When orthorhombic LiCrGeO₄ [Pmc2₁] is calculated with r2SCAN+U, the lead of parallel spins over the best other order is -34 meV per magnetic atom.
When Ra3ScPo2S3 [P4/nmm] is calculated with r2SCAN+rVV10 (remark: the magnetic order is undecided), the lead of parallel spins over the best other order is -1 meV per magnetic atom.